Calculated properties

Crystal & Space group & System & Functional & Remark & Result \\
\hline
VSeS & P$\bar{6}$m2 & neutral missing S atom (site 1 of 2), 36-atom supercell & r2SCAN+rVV10 & - & average DOS within approximately ±0.4 eV of the Fermi level 0.275 states/eV per atom; spin polarisation of the electronic states near the Fermi level -6.78 %; total magnetic moment per cell 13.31 μB; maximum site-projected spin moment 1.447 μB \\
PbZrSeS2 & Pm & - & DFT (PBE) & doubtful: the average over energy may be far from the value at the Fermi level itself, and can even change the other way & average DOS within approximately ±0.4 eV of the Fermi level 0.243 states/eV per atom \\
Hf$_{8}$Al$_{3}$Ge & P422 & - & TPSS & - & average DOS within approximately ±0.4 eV of the Fermi level 0.824 states/eV per atom \\
Hf$_{5}$Si$_{3}$ & P6$_{3}$/mcm & Nb incorporated on the Hf sublattice (15-fold site), dopant: Nb, 10% & DFT (r2SCAN) & - & average DOS within approximately ±0.4 eV of the Fermi level 0.524 states/eV per atom \\